formula  symmetry  system  functional  result
Pb2SeS  P4/nmm  substitutional silver impurity at the lead site (next to 1 S and 5 Se), 1 of 16 replaced  DFT (r2SCAN)  a-axis lattice constant 4.259 Å; c lattice constant 12.07 Å; average nearest-neighbor distance at the 6-coordinate dopant site 2.948 Å; per-atom volume change ΔV/V0 -2.703 %
TiW4Si10  I4/mmm  -  PET-OMat-S (machine-learned potential)  single-crystal elastic constant C44 164.8 GPa; νH 0.202